[DD-RSH-CAM] ordered In0.25Al0.75P (No. 215), tungsten substituting for indium (WIn), alloy with ordered site occupancies: distance from the W atom to its nearest neighbour, P (charge -1) = 2.44 Å, displacement of the W atom from the lattice site (charge -1) = 0.00 Å